Calculated properties

an O vacancy near the nitrided SiO2/4H-SiC interface (polar faces) (0.6 Å into the amorphous SiO2 from interface 2, the C face, (000-1), of 4H-SiC against nitrided SiO2, total charge 0, reaction: Si-C + H2O → Si-OH + H-C) was studied in r²SCAN (remark: one path at one site in one model; an end point may not be fully relaxed; may include a change elsewhere in the stack; the path dips below its start; only H's modes are counted; not checked against measurements), where its vibrational zero-point term in the forward activation barrier for ¹H equals -0.045 eV, its ZPE(TS) − ZPE(initial state), D isotope equals -0.032 eV, its ΔZPE of the reverse barrier with hydrogen equals -0.024 eV, its ΔE_ZPE,rev (D) equals -0.017 eV, its change in reaction energy due to zero-point energy, for hydrogen equals -0.022 eV and its ΔE_ZPE (reaction, D) equals -0.016 eV.